DFT results

Calculations on Al1 Hf1 Ta1 (No. 46) with MACE-MPA-0 (machine-learned potential) (remark: doubtful: it relaxed to a cell whose proportions differ from the given one's by over 8%; without LO-TO splitting) yield a highest phonon wavenumber at q = 0 (without LO–TO splitting) of 311 cm⁻¹.
Calculations on Mg4AuGa (I422) with HSE06 hybrid DFT (remark: without LO-TO splitting) yield a highest phonon wavenumber at q = 0 (without LO–TO splitting) of 262 cm⁻¹.
With r2SCAN meta-GGA, we obtain for Al3 As1 P2 (No. 119) (+1% (001) biaxial strain) (remark: without LO-TO splitting) a highest phonon wavenumber at q = 0 (without LO–TO splitting) of 441 cm⁻¹.
With HSE06 hybrid DFT, we obtain for Ga2 Ir1 Sc1 (No. 63) (remark: without LO-TO splitting) a highest phonon wavenumber at q = 0 (without LO–TO splitting) of 228 cm⁻¹.
With DFT-LDA, we obtain for Au3 Ge1 (No. 221) (remark: without LO-TO splitting) a highest phonon wavenumber at q = 0 (without LO–TO splitting) of 153 cm⁻¹.
Calculations on ZrTe (P-6m2) (+1.5% uniaxial strain along [11-20]) with CHGNet 0.3.0 (machine-learned potential) (remark: doubtful: it relaxed to a cell whose proportions differ from the given one's by over 8%; without LO-TO splitting) yield a highest phonon wavenumber at q = 0 (without LO–TO splitting) of 149 cm⁻¹.
Calculations on Cu3 Ti1 (No. 139) (at the lattice parameters of TiAl$_3$) with HSE06 hybrid DFT (remark: without LO-TO splitting) yield a highest phonon wavenumber at q = 0 (without LO–TO splitting) of 203 cm⁻¹.
Calculations on P1 Pd1 Y1 (No. 194) with PET-OMat-S (machine-learned potential) (remark: without LO-TO splitting) yield a highest phonon wavenumber at q = 0 (without LO–TO splitting) of 303 cm⁻¹.